We ran r2SCAN+rVV10 with HSE06 band edges on an antimony-on-molybdenum substitution (Sb_Mo) in hexagonal molybdenum(IV) telluride (using elemental reference phases for the atomic chemical potentials) (remark: not checked against measurements) and found that its formation energy (EF = Eg/2) is 3.44 eV and its most stable charge state with the Fermi level at midgap is -1 e.

When a tungsten-on-yttrium substitution (W_Y) in C-type yttrium sesquioxide (8a site, 6-fold coordinated by O, average neighbour distance 2.28 Å, with elemental reservoirs) is calculated with rev-vdW-DF2 with HSE06 band edges (remark: not checked against measurements), the formation energy (EF = Eg/2) is 5.00 eV and the most stable charge state with the Fermi level at midgap is 2 e.

When a boron interstitial (B_i) in rutile titanium(IV) oxide (using elemental reference phases for the atomic chemical potentials) is calculated with rev-vdW-DF2 with HSE06 band edges (remark: a lower state may be missing; not checked against measurements), the formation energy (EF = Eg/2) is -4.32 eV and the most stable charge state with the Fermi level at midgap is 3 e.

When a ruthenium-on-indium substitution (Ru_In) in zinc blende indium monoantimonide (F-43m, cubic) (using elemental reference phases for the atomic chemical potentials) is calculated with hybrid DFT (HSE06) (remark: an unsure finite-size correction; a hybrid suits this metal reservoir poorly; not checked against measurements), the formation energy (EF = Eg/2) is 2.02 eV, the most stable charge state with the Fermi level at midgap is 1 e, the charge-state +1 formation energy (EF at the VB maximum) is 1.84 eV and the charge-state 0 formation energy (EF at the VB maximum) is 2.04 eV.

When a sodium-on-aluminum substitution (Na_Al) in ordered In0.75Al0.25As (P-43m, cubic) (ordered compound, μi set to the pure elements) is calculated with r2SCAN+rVV10 with HSE06 band edges + a polaron self-interaction correction (remark: not converged with the cell's size; not checked against measurements), the formation energy (EF = Eg/2) is 2.32 eV and the most stable charge state with the Fermi level at midgap is -1 e.

We ran rev-vdW-DF2 with HSE06 band edges on a zinc interstitial (Zn_i) in rhombohedral lithium metaniobate (R3c, rhombohedral) (using elemental reference phases for the atomic chemical potentials) (remark: a lower state may be missing; the guest may have taken a host atom's site; not checked against measurements) and found that its formation energy (EF = Eg/2) is -1.15 eV and its most stable charge state with the Fermi level at midgap is 2 e.

We ran hybrid DFT (HSE06) on Nb on Ga's site in wurtzite GaN (P63mc) (with the pure elements as reservoirs) (remark: a hybrid suits this metal reservoir poorly; not checked against measurements) and found that its formation energy (EF = Eg/2) is -0.36 eV, its most stable charge state with the Fermi level at midgap is 2 e, its charge-state +2 formation energy (EF at the VB maximum) is -3.57 eV, its charge-state +1 formation energy (EF at the VB maximum) is -1.20 eV and its charge-state 0 formation energy (EF at the VB maximum) is 1.84 eV.

We ran hybrid DFT (HSE06) on a phosphorus-on-sulfur substitution (P_S) in molybdenite (moly disulfide) (P63/mmc, hexagonal) (using elemental reference phases for the atomic chemical potentials) (remark: not checked against measurements) and found that its formation energy (EF = Eg/2) is 1.14 eV, its most stable charge state with the Fermi level at midgap is -1 e, its charge-state 0 formation energy (EF at the VB maximum) is 1.73 eV and its charge-state -1 formation energy (EF at the VB maximum) is 1.86 eV.

When a magnesium-on-gallium substitution (Mg_Ga) in β-gallium sesquioxide (4i lattice site bonded to 6 O, mean bond length 2.00 Å, formation energies referenced to the elements in their standard phases) is calculated with rev-vdW-DF2 with HSE06 band edges (remark: not checked against measurements), the formation energy (EF = Eg/2) is -0.63 eV and the most stable charge state with the Fermi level at midgap is -1 e.

When an aluminum-on-silicon substitution (Al_Si) in zircon-type ZrSiO4 (using elemental reference phases for the atomic chemical potentials) is calculated with r2SCAN with HSE06 band edges (remark: not checked against measurements), the formation energy (EF = Eg/2) is 0.64 eV and the most stable charge state with the Fermi level at midgap is -1 e.

When a germanium-on-yttrium substitution (Ge_Y) in YAG (yttrium aluminium garnet) (using elemental reference phases for the atomic chemical potentials) is calculated with hybrid DFT (HSE06) (remark: a hybrid suits this metal reservoir poorly; not checked against measurements), the formation energy (EF = Eg/2) is 8.32 eV, the most stable charge state with the Fermi level at midgap is 1 e, the charge-state +1 formation energy (EF at the VB maximum) is 5.17 eV and the charge-state -1 formation energy (EF at the VB maximum) is 11.65 eV.

We ran r2SCAN with HSE06 band edges on a hydrogen interstitial (H_i) in diamond-cubic germanium (Fd-3m, cubic) (using elemental reference phases for the atomic chemical potentials) (remark: an unsure finite-size correction; not checked against measurements) and found that its formation energy (EF = Eg/2) is 1.51 eV and its most stable charge state with the Fermi level at midgap is 1 e.

We ran hybrid DFT (HSE06) on a zirconium-on-magnesium substitution (Zr_Mg) in rutile magnesium difluoride (using elemental reference phases for the atomic chemical potentials) (remark: a hybrid suits this metal reservoir poorly; not checked against measurements) and found that its formation energy (EF = Eg/2) is 0.22 eV, its most stable charge state with the Fermi level at midgap is 2 e, its charge-state +2 formation energy (EF at the VB maximum) is -9.25 eV, its charge-state +1 formation energy (EF at the VB maximum) is -3.91 eV and its charge-state 0 formation energy (EF at the VB maximum) is 4.01 eV.

When Mg on Hf's site in HfSiO4 (I41/amd) (with the pure elements as reservoirs) is calculated with rev-vdW-DF2 with HSE06 band edges (remark: not checked against measurements), the formation energy (EF = Eg/2) is 3.84 eV and the most stable charge state with the Fermi level at midgap is -2 e.

We ran rev-vdW-DF2 with HSE06 band edges on Y on Ga's site in zinc-blende GaAs (F-43m) (with the pure elements as reservoirs) (remark: not checked against measurements) and found that its formation energy (EF = Eg/2) is -0.05 eV and its most stable charge state with the Fermi level at midgap is 0.00 e.

We ran r2SCAN+rVV10 with HSE06 band edges on an arsenic-on-antimony substitution (As_Sb) in rhombohedral diantimony tritelluride (using elemental reference phases for the atomic chemical potentials) (remark: an unsure finite-size correction; not checked against measurements) and found that its formation energy (EF = Eg/2) is 0.45 eV and its most stable charge state with the Fermi level at midgap is 0.00 e.

When a carbon interstitial (C_i) in boron nitride (F-43m, cubic) (using elemental reference phases for the atomic chemical potentials) is calculated with rev-vdW-DF2 with HSE06 band edges (remark: a lower state may be missing; not checked against measurements), the formation energy (EF = Eg/2) is 10.54 eV and the most stable charge state with the Fermi level at midgap is 0.00 e.

When a gallium-on-hafnium substitution (Ga_Hf) in ordered Hf0.5Zr0.5O2 (P21, monoclinic) (ordered compound, μi set to the pure elements) is calculated with rev-vdW-DF2 with HSE06 band edges (remark: not checked against measurements), the formation energy (EF = Eg/2) is 5.89 eV and the most stable charge state with the Fermi level at midgap is -1 e.

We ran r2SCAN+rVV10 with HSE06 band edges on a tantalum interstitial (Ta_i) in γ-indium(II) selenide (using elemental reference phases for the atomic chemical potentials) (remark: a lower state may be missing; not checked against measurements) and found that its formation energy (EF = Eg/2) is 2.88 eV and its most stable charge state with the Fermi level at midgap is 2 e.

When an yttrium-on-arsenic substitution (Y_As) in alpha-diarsenic tritelluride (C2/m, monoclinic) (4i lattice site bonded to 3 Te, mean bond length 2.67 Å, formation energies referenced to the elements in their standard phases) is calculated with r2SCAN+rVV10 with HSE06 band edges (remark: a lower state may be missing; not checked against measurements), the formation energy (EF = Eg/2) is -3.60 eV and the most stable charge state with the Fermi level at midgap is 0.00 e.

When a rhodium-on-lanthanum substitution (Rh_La) in A-lanthanum sesquioxide (using elemental reference phases for the atomic chemical potentials) is calculated with hybrid DFT (HSE06) (remark: a hybrid suits this metal reservoir poorly; not checked against measurements), the formation energy (EF = Eg/2) is 7.63 eV, the most stable charge state with the Fermi level at midgap is -1 e, the charge-state +5 formation energy (EF at the VB maximum) is 3.19 eV, the charge-state +2 formation energy (EF at the VB maximum) is 5.45 eV, the charge-state 0 formation energy (EF at the VB maximum) is 8.08 eV and the charge-state -1 formation energy (EF at the VB maximum) is 10.27 eV.

When interstitial N in ferroelectric LiTaO3 (R3c) (with the pure elements as reservoirs) is calculated with rev-vdW-DF2 with HSE06 band edges (remark: a lower state may be missing; not checked against measurements), the formation energy (EF = Eg/2) is 4.28 eV and the most stable charge state with the Fermi level at midgap is 0.00 e.

We ran hybrid DFT (HSE06) on a boron interstitial (B_i) in monoclinic diarsenic triselenide (P21/c, monoclinic) (using elemental reference phases for the atomic chemical potentials) (remark: a lower state may be missing; not checked against measurements) and found that its formation energy (EF = Eg/2) is 1.41 eV, its most stable charge state with the Fermi level at midgap is 1 e, its charge-state +3 formation energy (EF at the VB maximum) is 0.03 eV, its charge-state +1 formation energy (EF at the VB maximum) is 0.38 eV, its charge-state 0 formation energy (EF at the VB maximum) is 1.47 eV and its charge-state -1 formation energy (EF at the VB maximum) is 2.81 eV.

We ran rev-vdW-DF2 with HSE06 band edges on an oxygen interstitial (O_i) in β-trisilicon tetranitride (using elemental reference phases for the atomic chemical potentials) (remark: a lower state may be missing; not checked against measurements) and found that its formation energy (EF = Eg/2) is 0.40 eV and its most stable charge state with the Fermi level at midgap is -2 e.